Calculated properties

At the HSE06 level, hexagonal-diamond Ge in P63/mmc (-1% uniaxial strain along [1-100]) shows a calculated E_g (direct) of 0.332 eV.